First-principles data

[AM05] orthorhombic InZrSb2(0 1 0) surface (Amm2, no. 38), 7.9 Å slab: DOS within ~0.2 eV of EF = 0.434 states/eV per atom
[HSE06 hybrid DFT] cuprite Cu2O, point defect Rh_Cu, 1 out of 16: cell length a = 4.289 Å, average nearest-neighbor distance at the 2-coordinate dopant site = 2.050 Å, relative change in mean atomic volume = 0.356 %
[HISS] orthorhombic Zn3PtY2 (Pmm2, no. 25), neutral point defect V_Zn (next to 3 Zn), 24-atom simulation cell: DOS within ~0.4 eV of EF = 0.533 states/eV per atom
[HSE06 hybrid DFT] tetragonal AgLa2Sr(1 1 0) surface (P4mm, no. 99), 10.6 Å slab: computed energy gap = 0.00 eV
[PET-MAD-S 1.6 (machine-learned potential)] Ta8PdPt (P-1): heat of formation = -0.18 eV atom⁻¹
[HSE06 hybrid DFT] tetragonal IrFe3Sr4Si4 (P-4m2, no. 115): DOS within ~0.4 eV of EF = 0.475 states/eV per atom
[HSE06 hybrid DFT] triclinic Cu2AgAlNi12 (P-1, no. 2): computed energy gap = 0.00 eV
[LAK] trigonal ordered RbAl0.75In0.25BiH (P3m1, no. 156) (remark: doubtful: it includes the strain energy of another functional's geometry): enthalpy of mixing ΔH_mix from the P3m1 end members RbInBiH and RbAlBiH = 2.407 meV/atom
[DFT (PBEsol)] rhombohedral AlZn2Au4Mg (R-3m, no. 166): DOS within ~0.4 eV of EF = 0.255 states/eV per atom
[DFT-LDA] rhombohedral SbSeCl (R-3m, no. 166), ultrathin sheet, N = 2 layers: CBM effective mass = 0.17 m₀
[vdW-DF3-opt2] RbLiBr2 (Immm), (100) surface, 10.7 Å film: EA = 2.38 eV
[HSE06 hybrid DFT] triclinic HgCu2Br3I (P1, no. 1), point defect Te_I, 1 out of 5 (remark: doubtful): computed maximum gap around the Fermi energy = 0.931 eV
[HSE06 hybrid DFT] orthorhombic Ta2MgS4 (Imm2, no. 44), point defect P_S (4-fold site), 1 out of 20: energy of substitution = 1.68 eV
[r2SCAN meta-GGA] D019 Ti3Sn (P63/mmc), Ta substituting for Sn, 1 in 6: DOS within ~0.4 eV of EF = 1.089 states/eV per atom
[BEEF-vdW] tetragonal ordered Sc5Hf0.5Zr0.5Ag4 (I4/mmm, no. 139): DOS within ~0.4 eV of EF = 1.167 states/eV per atom
[r2SCAN meta-GGA] monoclinic Al2In5Sb7 (Cm, no. 8), point defect B_Al (site 1 of 2), 1 out of 6: cell length a = 7.842 Å, b = 4.526 Å, lattice parameter c = 26.04 Å, average nearest-neighbor distance at the 4-coordinate dopant site = 2.417 Å, relative change in mean atomic volume = -1.826 %